Calculated properties

Nb on Hf's site next to Si on Hf's site in monoclinic HfO2 [P21/c] (charge -2, spin 1/2, about C1 symmetry, nucleus: Nb with 7 O at 2.09 to 2.30 Å, part of the defect and with the most spin) was studied in r2SCAN on HSE06 geometries (remark: transition-metal guests' couplings missed their lab check; may be spin-contaminated; much of the isotropic part may be the PAW potential's error; the PAW potential put a test molecule's isotropic part far off; the orbital term is left out, and may be large; in a test radical the isotropic part was over 25% off the all-electron value), where its ⁹³Nb isotropic hyperfine coupling constant equals -503 MHz. Within r2SCAN on HSE06 geometries, a defect pair of F at the O position and Nb at the Zr position in monoclinic ZrO₂ (charge +1, spin 1/2, on the O site with 3 Zr at a mean 2.09 Å, about C1 symmetry, nucleus: Nb with 6 O at 1.99 to 2.22 Å and 1 F at 2.23 Å, part of the defect and with the most spin) (remark: transition-metal guests' couplings missed their lab check; much of the isotropic part may be the PAW potential's error; the PAW potential put a test molecule's isotropic part far off; the orbital term is left out, and may be large; in a test radical the isotropic part was over 25% off the all-electron value) is found to have a ⁹³Nb isotropic hyperfine coupling constant of -294 MHz.